DFT results

Formula & Space group & Theory & Remark & Ratio of the lattice thermal conductivity in r2SCAN+U at 300 K in the best direction to that in the worst & Lattice thermal conductivity in r2SCAN+U at 300 K in the worst direction [W/(m K)] & Mean lattice thermal conductivity at 300 K by the Boltzmann equation in r2SCAN+U [W/(m K)] \\
\hline
Mg3VO4 & P2/c & Boltzmann equation in r²SCAN+U & without scattering by spins & 1.3 & 19.62 & 23.22 \\
KFePtO4 & Pnma & Boltzmann equation in r²SCAN+U & without scattering by spins & 19.4 & 1.03 & 8.48 \\